Calculated properties

Ga3InAlN5 (space group R3m) was studied in r²SCAN, where its density equals 7.119 g/cm³, its mean distance to the nearest neighbour equals 2.118 Å, its lattice constant a equals 3.022 Å, its lattice constant c equals 37.24 Å and its mean distance from the Ga site to its 6 nearest neighbours equals 2.124 Å.
Zr<sub>2</sub>SrBaO<sub>6</sub> (space group Pmma) (Pmma order with 67% unlike pairs) was studied in rigid-ion Morse (force field), where its highest zone-centre vibration of the computed cell equals 950.3 cm⁻¹ and its energy relative to the Imm2 order equals -0.764 meV/atom.
Within GGA-PBEsol, Al<sub>4</sub>Cu<sub>5</sub>Ta (space group P4/mmm) is found to have a formation energy of -0.2 eV per atom.
ZrCaN<sub>2</sub> (space group P4/nmm) was studied in r2SCANh, where its calculated smallest direct gap equals 2.608 eV and its median energy of the optical transitions equals 6.778 eV.
Within GGA-PBEsol, Hf4Ru3Zn (space group P4/mmm) (at 4 GPa) is found to have a density of states within about 0.2 eV of the Fermi level of 0.268 states/eV per atom.
Al<sub>4</sub>V (space group I4/m) was studied in GGA-PBEsol, where its density equals 3.538 g/cm³, its mean distance to the nearest neighbour equals 2.652 Å, its lattice constant a equals 6.372 Å, its lattice constant c equals 3.672 Å and its mean distance from the V site to its 12 nearest neighbours equals 2.745 Å.
Nb<sub>6</sub>BaO<sub>16</sub> (space group Amm2) was studied in HSE, where its density equals 5.262 g/cm³, its mean distance to the nearest neighbour equals 1.953 Å, its lattice constant a equals 3.850 Å, its lattice constant b equals 10.33 Å, its lattice constant c equals 15.09 Å and its mean distance from the Ba site to its 9 nearest neighbours equals 2.760 Å.
tungsten diboride (WB<sub>2</sub>) (space group R-3m) was studied in optB88-vdW, where its density of states within about 0.2 eV of the Fermi level equals 0.302 states/eV per atom.